| Compound | Symmetry | System | Method | Remark | Result |
|---|---|---|---|---|---|
| t-phase Hf$_{0.5}$Zr$_{0.5}$O$_2$ (P42/nmc) doped with 6.25% Nb (cation-site basis) and 3.12% N (anion-site basis) | - | stress-free, one quasi-random Hf15Zr15Nb2O62N2 cell | HSE06 | not checked against measurements | mean optical dielectric constant 4.73 |
| am-InGaZnO$_4$ | - | O atom (bonded to 1 In, 1 Ga and 1 Zn; 3.08 Å from the defect) at an O vacancy holding one H (charge -1; as H on metal; the missing O was bonded to 2 In, 1 Ga and 1 Zn; nearest metals In at 1.6 Å, In at 2.0 Å, Zn at 2.2 Å, Ga at 3.3 Å and Ga at 3.4 Å) | LAK on r2SCAN geometries | such values missed their lab check; a learned potential made the glass; metals trap two of the electrons, and in HSE06 such forms are almost never as stable as charge +1 | electric quadrupole coupling constant C_Q of the O-17 nucleus 4.41 MHz |
| gas-phase ion-pair formation e⁻ + BCl3(SMe2) → BCl2(SMe2)⁺ + Cl⁻ + e⁻ | - | - | PBE0-D3(BJ)//ωB97X-D3(BJ) | not checked against measurements | thermochemical onset at 0 K 6.76 eV |
| adsorbed CH$_2$NH on Al-terminated Al$_3$Ta(110) | - | - | rev-vdW-DF2 | - | nearest surface Ta distance from adsorbate C 2.42 Å; nearest surface Al distance from adsorbate N 1.94 Å; intramolecular C–H bond length of the adsorbed species 1.10 Å; intramolecular C–N bond length of the adsorbed species 1.51 Å; intramolecular N–H bond length of the adsorbed species 1.03 Å |
| Pt(111) (clean surface) | - | aniline adsorbed, 1.07 nm² cell, gas at 10 Pa | transition-state theory on rev-vdW-DF2//r2SCAN+rVV10 | this method missed its lab check on desorption; its electronic state is in doubt | lg θ$_{eq}$ for molecular adsorption at 250 °C, with no reactions considered 0.0 |
| single Ca atom on freestanding 1H-WS$_2$ monolayer with one S vacancy in the top S layer | - | - | HSE06+rVV10 on r2SCAN+rVV10 geometries | not checked against measurements; assumes that the spin changes freely | penetration barrier from above, relative to the landing site 8.72 eV; activation energy for passing through the sheet from below, starting from the landing site 7.18 eV |
| lone calcium atom on a free-standing one-layer 1H-WSe$_2$ membrane with one vacant Se column (two Se atoms missing) | - | where it lands | r2SCAN+rVV10 | this method missed its lab check | perpendicular distance from the mid-plane of the sheet 2.61 Å |
| elementary step *Zn(acac) → *Zn + *acac over Co(0001) | - | acac: acetylacetonate | r2SCAN+rVV10//rev-vdW-DF2 | this method puts whole depositions too far uphill | reaction energy with each species adsorbed separately -0.12 eV |
| am-Ga$_2$O$_3$ | - | Ga atom (bonded to 5 O at 1.84 to 1.97 Å), defect-free, quenched sample 1 | HSE06 on r2SCAN geometries | such values missed their lab check; a learned potential made the glass | ⁷¹Ga QCC (C_Q) 19.4 MHz |
| oxidation of the Ge–H bond in GeF$_3$-H by H$_2$O$_2$ in aqueous solution | - | 3 further explicit waters, etchant at 1 mol/L, multistep oxidation | PBE0-D3(BJ)/SMD//B3LYP-D4 | this method missed its lab check; ωB97M-V's barriers for Ge and SiGe are far above those from measured etch rates | Gibbs free energy of activation ΔG‡ at 25 °C for the greatest climb from the reactants or any previously reached minimum 100.5 kJ/mol; per-bond log10 TST rate (rate in s⁻¹) for 1 M etchant at T = 25 °C -4.8 |
| w-AlN:In with In at 8.33% of cation sites | - | (0001) film at +2% biaxial strain, one quasi-random Al44In4N48 cell | r2SCAN+rVV10 | - | mean Born effective charge of Al, ⊥ c 2.55 e; mean Z*$_∥$(Al), parallel to c 2.72 e; mean Born effective charge of In, ⊥ c 2.63 e; mean Z*$_∥$(In), parallel to c 2.89 e; mean Born effective charge of N, ⊥ c -2.56 e; mean Z*$_∥$(N), parallel to c -2.73 e |
| cubic Al | Fm$\bar{3}$m | substitutional Ga on the Al site at the (111) intrinsic stacking fault | PBEsol on rescaled r2SCAN geometries (VASP) | not checked against measurements | ΔE$_{seg}$ (site adjacent to the fault plane, nearest position, negative = segregation favored) -0.031 eV |
| [Cu(C$_6$H$_4$O$_2$)$_2$]²⁻(aq) | - | square planar, doublet, ligand bound by 4 phenolic O; ligand, in any protonation state: catecholate | B3LYP-D4/C-PCM with 12 explicit outer waters | - | mean bond length from Cu to the ligand's phenolic O 1.959 Å; hydrogen-bond number N$_{HB}$ (donor: solute, acceptor: outer waters) 0.00; number of solute–outer water hydrogen bonds with the solute as acceptor 9 |
| Rh | Fm-3m | Hf migration by the vacancy mechanism, on Rh's site, paired with a vacancy of Rh | optB86b-vdW on r2SCAN geometries | not checked against measurements | barrier to long-range 3D migration 1.83 eV; energy of the highest solute–vacancy exchange transition state above the lowest-energy solute–vacancy pair 1.10 eV; vacancy–solute binding energy, positive for attraction 0.14 eV |
| hexagonal Al$_5$W | P6$_3$22 | anti-site disordering, long-range order parameter 0.74, where 1 is ordered and 0 random | LDA on PBEsol geometries | - | DOS at E$_F$ 0.34 states/(eV atom); E − E$_{perfect}$ per atom 0.084 eV/atom |
| the gas-phase ion-pair formation e⁻ + Ni(CO)2 → Ni(CO)⁻ + CO⁺ + e⁻ | - | - | r2SCAN-D4//ωB97X-D3(BJ) | not checked against measurements | thermochemical onset at 0 K 15.27 eV |
| reaction CH$_2$* + O* → CH* + OH* on the Ru(0001) surface | - | - | harmonic transition-state theory on RPBE//rev-vdW-DF2 | - | log10 k$_{fwd}$ (s⁻¹ per site, unit coverages) at 200 °C 0.5; log10 k$_{fwd}$ (s⁻¹ per site, unit coverages) at 300 °C 2.7; log10 k$_{fwd}$ (s⁻¹ per site, unit coverages) at 400 °C 4.3; log10 of the reverse reaction rate per site in s⁻¹ at unit coverages and 300 °C 3.8 |
| hydroxylated monoclinic HfO$_2$($\bar{1}$11) surface (2.3 terminal OH/nm², 2.3 bridging OH/nm²) | - | surface Hf atom (bonded to 6 O, and to O of the adsorbate; 1.6 Å below the adsorbate-free surface's top heavy atom) beside intact adsorbed (3-aminopropyl)triethoxysilane, coverage 0.76 per nm² | PBEsol ΔSCF on r2SCAN+rVV10 geometries | its lab check passed, but had no case like this; partly dissociated, with a bond stretched by over 18%; its calibration, in a metal, may not carry over; a bond of the surface opens; less sure for a transition metal in a compound | E$_B$(Hf 4f7/2) (adsorbate-free surface E$_{vac}$ = 0, calibrated to one experimental line) 20.83 eV |
| free-standing (100) slab of polar orthorhombic (Pca21) Hf$_{0.5}$Zr$_{0.5}$O$_2$ with 2 cation layers | - | polar axis c, Hf and Zr in alternate planes, with 2 H2O taken up on each face per 26 Å² cell | one-shot HSE06 on r2SCAN+rVV10 orbitals and geometries | not checked against measurements | total energy referenced to the bulk monoclinic (P21/c) crystal and isolated H$_2$O molecules at T = 0 K 74.2 meV per cation; total energy of the corresponding bulk phase relative to the bulk m-phase (P21/c) 66.1 meV per cation |
| gas-phase electron-impact dissociative ionization e + Mo(CO)2(PH3) → Mo(CO)(PH3)⁺ + CO + 2e | - | - | CCSD(T)//ωB97X-D3(BJ) | not checked against measurements; a large triples correction | thermochemical onset at 0 K 8.33 eV |
| β-Ga$_2$O$_3$ (C2/m) with 5.56% F occupancy of the O sublattice (N_F = 3.2×10²¹ cm⁻³) | - | periodic array of neutral dopants, site beside 3 Ga (1 of them tetrahedral), at the undoped r2SCAN lattice, site symmetry m, no spin-orbit coupling | HSE06 on r2SCAN geometries | not checked against measurements; another form is close in energy, and other methods may prefer it | VBM shift upon doping, with host-core alignment -0.109 eV; unfolded spectral weight of the valence band maximum 87 %; F contribution to the valence band maximum 0.4 %; host-core-aligned shift of the conduction band minimum (CBM) with doping -0.523 eV; unfolded spectral weight of the conduction band minimum 97 %; percentage contribution of fluorine to the conduction band minimum (CBM) 1.7 % |
| gaseous Al(SiMe3) | - | name: (trimethylsilyl)aluminium | ωB97M-V//ωB97X-D3(BJ) | not checked against measurements | IE_ad 6.47 eV |
| Ta3O8 | Pmma | - | r2SCAN+rVV10//rev-vdW-DF2 | not checked against measurements; open d shells are described poorly without a U | Gibbs free energy of formation at 200 °C from solid Ta and O$_2$ gas at 1 bar (harmonic approximation) -2.570 eV/atom; Gibbs free energy of formation at 300 °C from solid Ta and O$_2$ gas at 1 bar (harmonic approximation) -2.506 eV/atom; Gibbs free energy of formation at 400 °C from solid Ta and O$_2$ gas at 1 bar (harmonic approximation) -2.444 eV/atom |
| the aqueous cleavage of the Si-O bond of Si(OH)3-OSiH3 (a cluster model of SiO2) by acid hydrolysis with H3O⁺ | - | no further explicit waters, etchant at 1 mol/L, associative path | DLPNO-CCSD(T)/CBS//B3LYP-D4 plus ωB97M-V/SMD solvation | this method missed its lab check; the change with temperature is unreliable; with so few waters the separated reactants lie too high, so the etchant seems too reactive | per-bond log10 TST rate (rate in s⁻¹) for 1 M etchant at T = 80 °C 0.1; per-bond log10 TST rate (rate in s⁻¹) for 1 M etchant at T = 160 °C 1.5 |